Formula & Symmetry & Theory & Remark & First peak of the O K edge with a whole hole [eV] & First inflection of the O K edge with a whole hole [eV] & Tallest peak of the O K edge with a whole hole [eV] \\
\hline
Gd3AlO & Pm-3m & r²SCAN, with a whole hole & may be 1 to 2 eV off in a magnet with no gap & 531.83 & 531.2 & 536.0 \\